a parallel bilayer of BN with its upper layer shifted 1/6 of the cell's long diagonal from Ab Ab stacking (sites lettered from the bottom, anions in capitals, Ab Bc is at 1/3) was studied in r²SCAN+rVV10 (remark: not checked against measurements), where its energy relative to Ab Bc stacking equals 15.53 meV per unit cell, its vdW gap d_vdW (atomic plane to atomic plane) equals 3.438 Å and its ΔV (top vacuum − bottom vacuum) equals 27.2 mV.